DFT results

Fe4Ir3Ga (P-6m2, No. 187) was studied in r2SCAN, where its V/N equals 13.3 Å³/atom.
Sr4Y4Mn2Fe3Zr3O24 (P21/c, No. 14) was studied in r2SCAN, where its max. AM spin splitting equals 0.06 eV, its average altermagnetic (AM) splitting of opposite-spin bands equals 0.011 eV and its E(lowest non-altermagnetic order) − E(lowest altermagnetic order) equals 0.0 meV per magnetic atom.
Cu5ScO4 (Immm, No. 71) was studied in r2SCAN, where its V/N equals 12.0 Å³/atom.
Within r2SCAN+U, Mn3W2O8 (C2/c, No. 15) is found to have a modulus of elasticity in shear of 34 GPa and an elastic modulus (E) of 93 GPa.
Within r2SCAN, V2AuGe (Pmmn, No. 59) is found to have a crystal density of 10.13 g/cm³, an energy relative to competing phases of 174 meV/atom, a cohesion energy of 4.31 eV per atom and a density of states at the Fermi level of 0.77 per eV per atom.
Within r2SCAN, Sr2Ag2O3 (Pmmn, No. 59) is found to have a heat of formation of -1.77 eV per atom.
Within HSE06, Ag2CuSO3F4 (P1, No. 1) is found to have a calculated smallest valence-to-conduction band separation at the same k-point of 3.90 eV.
Within HSE06, olivine-type lithium nickel phosphate (element: Li) is found to have a mean binding energy Eb of the Li atoms of 5.31 eV, an average potential vs. Li metal for complete Li removal of 5.31 V, a ΔV/V0 on Li insertion (V0 = volume of the Li-free host) of 11.6 %, an E_hull of the fully Li-depleted phase (that phase excluded from the hull) of 204 meV/atom, a calculated energy gap Eg of the framework with all Li atoms removed of 2.18 eV and a gravimetric energy density as a cathode for Li-ion batteries of 886 Wh/kg.